## Ga3CuSc2 (Pmm2)
r²SCAN results
width of hyperbolic range: 0.00 eV
mean interband ε2 from 800 to 2500 nm: 27

## FeZr6Ge2 (P-62m)
r²SCAN results
width of hyperbolic range: 0.00 eV
mean interband ε2 from 800 to 2500 nm: 43

## Al4AgCa (C2/m)
r²SCAN results
width of hyperbolic range: 0.00 eV
mean interband ε2 from 800 to 2500 nm: 60

## InRh2Si (Pmmn)
r²SCAN results
width of hyperbolic range: 0.00 eV
mean interband ε2 from 800 to 2500 nm: 32